First-principles data

Hf2TiSeS5 in P1
functional: PET-MAD-S 1.6 (machine-learned potential)
remark: doubtful: it includes the strain energy of another functional's geometry
formation energy referenced to the R-3 phases of Hf2TiSe6 and Hf2TiS6: 1.358 meV per atom